formula	symmetry	case	theory	remark	result
Nb3C	Immm	-	PBEsol	-	lowest optical-branch frequency at the BZ center (negative for an imaginary mode) 148.2 cm^-1
CuCa	Cmcm	-	r2SCAN	-	lowest optical-branch frequency at the BZ center (negative for an imaginary mode) 120.3 cm^-1; total EPC strength λ 0.206; mean free path l_e of conduction electrons at 300 K 15.57 nm
SrAg2GaGe	Imm2	-	PET-MAD-S 1.6 (machine-learned potential)	-	lowest optical-branch frequency at the BZ center (negative for an imaginary mode) 59.34 cm^-1
CdSbSe3	R-3	-	LDA	-	lowest optical-branch frequency at the BZ center (negative for an imaginary mode) 28.29 cm^-1
Ir7Fe	Fm-3m	under 15 GPa	r2SCAN	not the ground state	lowest optical-branch frequency at the BZ center (negative for an imaginary mode) 95.86 cm^-1
CoN	F-43m	-4.5% strain along [110], no Poisson relaxation	PET-OMAD-S (machine-learned potential)	-	lowest optical-branch frequency at the BZ center (negative for an imaginary mode) 663.7 cm^-1
SiHF3	Cmc21	at 6 GPa	HSE06+D3	-	lowest optical-branch frequency at the BZ center (negative for an imaginary mode) 80.27 cm^-1
CdSiN2	I-42d	under 5 GPa	PBEsol	-	lowest optical-branch frequency at the BZ center (negative for an imaginary mode) 128.4 cm^-1; average ε_∞ 5.723; polarization-averaged long-wavelength refractive index 2.392; birefringence Δn (n_e − n_o) -0.068
AlTi2HfB	P4/mmm	with the lattice vectors of HfTi2InB	r2SCAN	-	lowest optical-branch frequency at the BZ center (negative for an imaginary mode) 154.7 cm^-1
tetragonal CuSrO2	-	+1.6% equibiaxial strain in (001), other strain components zero	optPBE-vdW	-	lowest optical-branch frequency at the BZ center (negative for an imaginary mode) 133.9 cm^-1
Cd2HgZnTe4	P3m1	+2.25% shear strain between [0001] and [11-20]	PET-OMAD-S (machine-learned potential)	-	lowest optical-branch frequency at the BZ center (negative for an imaginary mode) 19.13 cm^-1
L12 Pt3Cr	Pm-3m	+2.25% (110) biaxial strain	PET-OMat-S (machine-learned potential)	-	lowest optical-branch frequency at the BZ center (negative for an imaginary mode) 100.2 cm^-1
MnV2O4	Fd-3m	-	r2SCAN	not the ground state; doubtful: the run may have ended in a false, metastable or unconverged electronic or spin state	lowest optical-branch frequency at the BZ center (negative for an imaginary mode) -1235 cm^-1
Mg5CaP4	P-3m1	-	PBEsol	-	lowest optical-branch frequency at the BZ center (negative for an imaginary mode) 90.80 cm^-1; average ε_∞ 8.716; polarization-averaged long-wavelength refractive index 2.952; birefringence Δn (n_e − n_o) 0.115
AuGaSTe	I212121	-	PET-OMAD-S (machine-learned potential)	-	lowest optical-branch frequency at the BZ center (negative for an imaginary mode) -28.69 cm^-1
NbScP2	R3m	-	PBEsol	-	lowest optical-branch frequency at the BZ center (negative for an imaginary mode) 208.0 cm^-1
Ge2S3Te	Pmn21	on the lattice of Sn2S3Te	r2SCAN+rVV10	-	lowest optical-branch frequency at the BZ center (negative for an imaginary mode) 11.66 cm^-1
rhombohedral FeBiO3	R3c	-2% (10-10) biaxial strain	PBEsol	-	lowest optical-branch frequency at the BZ center (negative for an imaginary mode) 89.77 cm^-1
WZr2N3	Immm	-	HSE06	-	lowest optical-branch frequency at the BZ center (negative for an imaginary mode) -129.3 cm^-1
Cd2ZnLa3	P4/mmm	-	HSE06	-	lowest optical-branch frequency at the BZ center (negative for an imaginary mode) 56.60 cm^-1
Sn5S2Se2Te	R3m	-	PET-OMat-S (machine-learned potential)	-	lowest optical-branch frequency at the BZ center (negative for an imaginary mode) 27.59 cm^-1
SbAlSe3	R3m	-	r2SCAN+D3(BJ)	-	lowest optical-branch frequency at the BZ center (negative for an imaginary mode) 54.61 cm^-1
MgBi2O6	P-31m	-	PET-OMAD-S (machine-learned potential)	-	lowest optical-branch frequency at the BZ center (negative for an imaginary mode) 29.03 cm^-1; mean phonon thermal conductivity κ_ph at a temperature of 300 K 5.805 W/m·K; in-plane (⊥ c) lattice thermal conductivity at 300 K 6.511 W/m·K; lattice thermal conductivity in the c direction at 300 K 4.393 W/m·K; Tr(κ_L)/3 at 300 K with zero isotopic mass variance 5.817 W/m·K
La2PtAl3	R-3m	-	PBEsol	-	lowest optical-branch frequency at the BZ center (negative for an imaginary mode) 82.13 cm^-1; phonon-induced electrical resistivity parallel to the basal plane at 300 K 34.28 μΩ-cm; phonon-limited resistivity along the c axis at 300 K 28.51 μΩ-cm; total EPC strength λ 0.492; mean free path l_e of conduction electrons at 300 K 5.383 nm
CaZnPH	R-3m	-	PBEsol	-	lowest optical-branch frequency at the BZ center (negative for an imaginary mode) 93.82 cm^-1
TaScO4	I-4m2	uniaxial strain ∥ [001]: -2.25%	LDA	-	lowest optical-branch frequency at the BZ center (negative for an imaginary mode) 110.7 cm^-1
ScGd3O	Pm-3m	-	SevenNet-0 (machine-learned potential)	not the ground state	lowest optical-branch frequency at the BZ center (negative for an imaginary mode) -171.9 cm^-1
CsMnSe2	I-4m2	-	PET-OMat-S (machine-learned potential)	-	lowest optical-branch frequency at the BZ center (negative for an imaginary mode) 55.80 cm^-1
LaPdGaSn	R3m	-	PET-OMAD-S (machine-learned potential)	-	lowest optical-branch frequency at the BZ center (negative for an imaginary mode) 76.05 cm^-1
CrB-type TaB	-	uniaxial strain ∥ [001]: -0.75%	optB88-vdW	-	lowest optical-branch frequency at the BZ center (negative for an imaginary mode) 159.3 cm^-1
Bi3AuCo	P2_1/m	+1% (001) biaxial strain	PBEsol	-	lowest optical-branch frequency at the BZ center (negative for an imaginary mode) 31.63 cm^-1
CaSrRbO6I	R3	under 2.5 GPa	PBEsol	-	lowest optical-branch frequency at the BZ center (negative for an imaginary mode) 91.10 cm^-1; average ε_∞ 3.318; polarization-averaged long-wavelength refractive index 1.821; birefringence Δn (n_e − n_o) 0.024